Simulation summary

A surface O atom (bonded to H, and to Ga of the adsorbate; accepting an H bond from O; 1.2 Å above the adsorbate-free surface's top heavy atom) beside reacted GaMe (split into GaHO (with OH from the slab, with no bond to the surface) and CH3 (on Si)) on OH-terminated α-cristobalite SiO₂(101) bearing 4.9 single Si–OH groups per square nanometer (at a coverage of 0.61/nm²) was studied in PBEsol ΔSCF on r2SCAN+rVV10 geometries (remark: its lab check passed, but had no case like this; other products may be lower), where its E_B(O 1s) (adsorbate-free surface E_vac = 0, calibrated to one experimental line) equals 537.00 eV and its O 1s binding energy shift relative to the substrate peak equals -0.94 eV.